First-principles data

Q: What does r2SCAN on HSE06 geometries give for the complex formed by substitutional zinc on the tin site and substitutional nitrogen on the oxygen site (Zn$_{Sn}$–N$_{O}$) in tetragonal rutile SnO$_{2}$ (charge +2, spin 1/2, about C1 symmetry, nucleus: Sn with 6 O at 2.03 to 2.21 Å, 3.06 Å from the atom with the most spin) (remark: the isotropic part lacks core polarization)?
A: The isotropic ¹¹⁹Sn hyperfine coupling a is -318 MHz and the axial ¹¹⁹Sn hyperfine coupling b (A∥ = a + 2b) is -13.0 MHz.